At the r2SCAN+U level, wolframite-type MgWO4 shows a theoretical density of 6.89 g/cm3 and a decomposition energy ΔE_d (compound minus competing phases) of -100 meV per atom. Measurements on it find a density of 6.89 g/cm³.

According to r2SCAN+rVV10, Nb5Al [Cmmm, no. 65] has a theoretical density of 7.76 g/cm3, a decomposition energy ΔE_d (compound minus competing phases) of 44 meV per atom, a cohesive energy of 6.39 eV atom⁻¹ and a density of states at the Fermi level of 0.84 per eV per atom.

According to DFT-PBEsol, Hf2TaC2 [C2/c, no. 15] has a theoretical density of 13.34 g/cm3, a decomposition energy ΔE_d (compound minus competing phases) of 60 meV per atom and a density of states at the Fermi level of 0.35 per eV per atom.

At the DFT (r2SCAN) level, NaTbO2 [R-3m, no. 166] shows a theoretical density of 6.37 g/cm3 and a decomposition energy ΔE_d (compound minus competing phases) of 15 meV per atom.

According to r2SCAN+rVV10, Sr8HgBi5 [I-4, no. 82] has a theoretical density of 6.26 g/cm3, a decomposition energy ΔE_d (compound minus competing phases) of 27 meV per atom, a cohesive energy of 3.10 eV atom⁻¹ and a density of states at the Fermi level of 0.13 per eV per atom.

At the r2SCAN+rVV10 level, Cd2InSb5 [C2/m, no. 12] shows a theoretical density of 7.05 g/cm3, a decomposition energy ΔE_d (compound minus competing phases) of 144 meV per atom, a cohesive energy of 2.36 eV atom⁻¹ and a density of states at the Fermi level of 0.47 per eV per atom.

According to HSE06+D3, HgSb4Te7 [P-3m1, no. 164] has a theoretical density of 7.38 g/cm3 and a decomposition energy ΔE_d (compound minus competing phases) of 16 meV per atom.

At the DFT (r2SCAN) level, Hg2CdTe2Se [P3m1] shows a theoretical density of 7.06 g/cm3, a decomposition energy ΔE_d (compound minus competing phases) of 32 meV per atom and a cohesive energy of 1.87 eV atom⁻¹.

At the DFT (r2SCAN) level, Hf2Co2Zn [Immm, no. 71] shows a theoretical density of 11.63 g/cm3, a decomposition energy ΔE_d (compound minus competing phases) of 60 meV per atom, a cohesive energy of 5.02 eV atom⁻¹ and a density of states at the Fermi level of 0.49 per eV per atom.

At the r2SCAN+rVV10 level, HgAl4P4Se [R3m, no. 160] shows a theoretical density of 3.91 g/cm3, a decomposition energy ΔE_d (compound minus competing phases) of 33 meV per atom and a cohesive energy of 3.88 eV atom⁻¹.

According to DFT (r2SCAN), CaTaN2 [R-3m, no. 166] has a theoretical density of 8.61 g/cm3, a decomposition energy ΔE_d (compound minus competing phases) of 16 meV per atom, a cohesive energy of 6.34 eV atom⁻¹ and a density of states at the Fermi level of 0.31 per eV per atom.

At the DFT (r2SCAN) level, SrSc7Hf16N16 [Fmmm] shows a theoretical density of 10.06 g/cm3, a decomposition energy ΔE_d (compound minus competing phases) of 185 meV per atom, a cohesive energy of 6.73 eV atom⁻¹ and a density of states at the Fermi level of 0.49 per eV per atom.

According to DFT (r2SCAN), koutekite (Cu5As2) has a theoretical density of 8.27 g/cm3, a decomposition energy ΔE_d (compound minus competing phases) of 46 meV per atom, a cohesive energy of 3.55 eV atom⁻¹ and a density of states at the Fermi level of 0.30 per eV per atom. Experimentally, Cu5As2 (koutekite, hexagonal, P63/mmc) has a density of 8.38 g/cm³ (calculated from unit cell, X-ray).

According to DFT (r2SCAN), Ti2ReB2 [P4/mbm, no. 127] has a theoretical density of 9.06 g/cm3, a decomposition energy ΔE_d (compound minus competing phases) of -45 meV per atom, a cohesive energy of 6.76 eV atom⁻¹ and a density of states at the Fermi level of 0.21 per eV per atom.

At the r2SCAN+rVV10 level, Hg24Cd8BTe32 [Cm, no. 8] (spin-paired calculation) shows a theoretical density of 7.32 g/cm3, a cohesive energy of 1.97 eV atom⁻¹ and a density of states at the Fermi level of 0.089 per eV per atom.

According to r2SCAN+rVV10, MgCdS2 [P-4m2] has a theoretical density of 3.52 g/cm3, a decomposition energy ΔE_d (compound minus competing phases) of 31 meV per atom and a cohesive energy of 3.54 eV atom⁻¹.